First-principles data

With r2SCAN+rVV10, we obtain for the band of the antisymmetric Si-H stretch of SiH3 bonded to Si (2 modes per cell) at the reacting site after the step SiH3CH3(g) → SiH3* + CH3* (at the two atoms of one dimer (bare Si and bare Si)) on otherwise hydrogen-saturated 2×1 silicon (001) surface (slab model with a cell area of 2.4 nm²) (remark: the product may have lower forms) a lower end of the band's harmonic frequency range of 2201 cm⁻¹ and a harmonic wavenumber of the highest mode in the band of 2211 cm⁻¹.
With r2SCAN+rVV10, we obtain for the band of the bend of CH bonded to two C and Ru (mixed with the skeletal bend at CH bonded to two C and Ru; the 6th highest in wavenumber of 6 such; 5 modes per cell) at the reacting site after the step O-H* + RuCpEt(CO)2 → O-Ru(C5H5)(CO)2* + C2H6 on α-cristobalite SiO2(101) with 4.9 single silanols per nm² (1.6 nm² cell) (remark: such values missed their lab check in r2SCAN+rVV10; the product may have lower forms) a lower end of the band's harmonic frequency range of 824 cm⁻¹ and a harmonic wavenumber of the highest mode in the band of 876 cm⁻¹.
Calculations on the band of the antisymmetric deformation of CH3 bonded to three Ru (2 modes per cell) at the reacting site after the step OMe* → O* + CH3* (earlier: OMe is adsorbed alone) on bare Ru(0001) (1.0 nm² cell) with r2SCAN+rVV10 (remark: such values missed their lab check in r2SCAN+rVV10; the product may have lower forms) yield a lower end of the band's harmonic frequency range of 1317 cm⁻¹ and a harmonic wavenumber of the highest mode in the band of 1323 cm⁻¹.
With r2SCAN+rVV10, we obtain for the band of the symmetric C-H stretch of CH3 bonded to N (6 modes per cell) at the reacting site after the step Si-H* + Hf(NMe2)4 → Si-Hf(NMe2)3* + HNMe2 on hydrogen-terminated Si-face 4H-SiC(0001) surface (one H on each surface Si) (slab model with a cell area of 1.0 nm²) (remark: the product may have lower forms) a lower end of the band's harmonic frequency range of 2938 cm⁻¹, a harmonic wavenumber of the highest mode in the band of 2946 cm⁻¹, a harmonic vibrational frequency for an electric field normal to the surface of 2946 cm⁻¹ and a harmonic wavenumber for an electric field parallel to the surface of 2940 cm⁻¹.
Calculations on the band of the antisymmetric C-H stretch of CH3 bonded to C (4 modes per cell) at the reacting site after the step Ru(dmbd)(CO)3 → Ru(dmbd)(CO)2* + CO (dmbd = 2,3-dimethylbutadiene) on β-Si₃N₄(0001) surface terminated with 6.0 NH₂ and 6.0 NH per nm² (slab model with a cell area of 1.5 nm²) with r2SCAN+rVV10 (remark: such values missed their lab check in r2SCAN+rVV10; the product may have lower forms) yield a lower end of the band's harmonic frequency range of 3069 cm⁻¹ and a harmonic wavenumber of the highest mode in the band of 3115 cm⁻¹.
Calculations on the band of the Hf-O stretch of OH bonded to Hf (mixed with the bend of OH bonded to Hf; 2 modes per cell) at the reacting site before the step O-H* + HfCl4 → O-HfCl3* + HCl on amorphous HfO₂ surface with 6.7 OH groups per nm² (slab model with a cell area of 1.2 nm²) with r2SCAN+rVV10 (remark: such values missed their lab check in r2SCAN+rVV10; one small patch, and a learned potential made the glass) yield a lower end of the band's harmonic frequency range of 543 cm⁻¹ and a harmonic wavenumber of the highest mode in the band of 575 cm⁻¹.
With r2SCAN+rVV10, we obtain for the band of the antisymmetric C-H stretch of CH3 bonded to Si (6 modes per cell) at the reacting site after the step O-H* + SiMe3(NMe2) → O-SiMe3* + HNMe2 on OH/H-terminated AlN(101̄0) (one OH on each surface Al, one H on each surface N) (slab model with a cell area of 0.9 nm²) (remark: the product may have lower forms) a lower end of the band's harmonic frequency range of 3077 cm⁻¹, a harmonic wavenumber of the highest mode in the band of 3109 cm⁻¹, a harmonic vibrational frequency for an electric field normal to the surface of 3087 cm⁻¹ and a harmonic wavenumber for an electric field parallel to the surface of 3082 cm⁻¹.